{"formula": "amorphous In-Ga-Zn-O (In:Ga:Zn = 2:3:1)", "case": "O atom (bonded to 1 In, 1 Ga and 2 Zn; 3.72 Å from the defect) at an O vacancy holding one H (charge +1; as H on metal; the missing O was bonded to 1 In, 2 Ga and 1 Zn; nearest metals Ga at 2.0 Å, Ga at 2.2 Å, Zn at 2.2 Å, In at 2.6 Å and Ga at 2.9 Å)", "xc": "LAK on r²SCAN geometries", "remark": "such values missed their lab check; a learned potential made the glass; includes a lasting rearrangement of the glass; the sign means little, as η is near 1", "nuclear quadrupole coupling constant C_Q of ¹⁷O [MHz]": -2.59}
{"formula": "cubic gallium phosphide (GaP)", "sg": "No. 216", "case": "Cd_Ga at the (111) intrinsic stacking fault, in the q = -1 charge state", "xc": "PBEsol on rescaled r²SCAN geometries (VASP)", "remark": "not checked against measurements; uncertain by about 0.005 eV from the potential step across the fault", "dopant segregation energy at the site closest to the fault plane, taken from the side of the polar fault with the lower dopant energy, negative values meaning segregation is favored [eV]": -0.031}